Calculated properties

We ran r2SCAN on B segregated at the Σ9 (114)[1-10] symmetric tilt grain boundary in bcc W (most favorable segregation site, 1 solute per 0.85 nm²) and found that its shortest B–W interatomic distance involving the solute is 2.27 Å, its atoms-in-molecules (AIM) charge of the B solute atom is -1.21 e and its volume of the Voronoi polyhedron around the B solute is 11.0 Å^3.